{"compound": "triclinic HfZr7O16", "space_group": "P1", "method": "PBEsol", "mean nearest-neighbour (NN) distance of zirconium for a coordination number of 7 [angstrom]": 2.151}
{"compound": "monoclinic HfZr7Si8", "space_group": "C2", "method": "PBE", "mean nearest-neighbour (NN) distance of zirconium for a coordination number of 7 [angstrom]": 2.795, "mean nearest-neighbour (NN) distance of hafnium for a coordination number of 7 [angstrom]": 2.788}